{"compound": "wurtzite AlN with B on 4.17% of the cation sites", "system": "(0001) film at +1% biaxial strain, one quasi-random Al46B2N48 cell", "method": "LDA", "remark": "not checked against measurements", "static permittivity perpendicular to c (at fixed strain)": 8.43, "static permittivity along c (at fixed strain)": 9.88}
{"compound": "wurtzite Al0.75Sc0.25N with Zn on 18.8% of the cation sites and compensating vacancies on 6.25% of the N sites", "system": "stress-free, one quasi-random Al27Sc12Zn9N45 cell", "method": "LDA", "static permittivity perpendicular to c (at fixed strain)": 9.61, "static permittivity along c (at fixed strain)": 13.94}